Calculated properties

Q: What does r2SCAN give for Ga2AlPSb2 (space group I-4m2) (remark: without LO-TO splitting)?
A: The highest phonon wavenumber at q = 0 (without LO–TO splitting) is 292 1/cm.